Calculated properties

compound, symmetry, case, method, calculated minimum vertical band gap [eV]
Ag1 Cd1 In1 Se3, "Cm, No. 8", "(010)-oriented surface, d_slab = 4.3 Å", HSE12s, 2.436
B2 Mg1 S4, "I4/m, No. 87", "(100)-oriented surface, d_slab = 13.5 Å", HISS, 3.792